* amorphous InGaZnO_x (In/Ga/Zn molar ratio 2/3/1), O atom (bonded to 2 In and 1 Ga; 2.86 Å from the defect) at an O vacancy (charge 0; the missing O was bonded to 3 In; nearest metals In at 1.8 Å, In at 2.0 Å, In at 2.5 Å, Zn at 3.4 Å and Ga at 3.5 Å): r²SCAN (remark: such values missed their lab check; a learned potential made the glass) nuclear quadrupole coupling constant C_Q of ¹⁷O 6.25 MHz, asymmetry parameter η of the electric field gradient tensor 0.28
* amorphous In-Zn-O with In:Zn = 1:3, O atom (bonded to 3 In and 1 Zn; 3.62 Å from the defect) at an O vacancy (charge 0; the missing O was bonded to 3 In and 1 Zn; nearest metals In at 1.8 Å, In at 2.0 Å, Zn at 2.5 Å, In at 2.7 Å and In at 3.5 Å): HSE06 on r2SCAN geometries (remark: such values missed their lab check; a learned potential made the glass; it may ionize in a larger cell) nuclear quadrupole coupling constant C_Q of ¹⁷O -1.86 MHz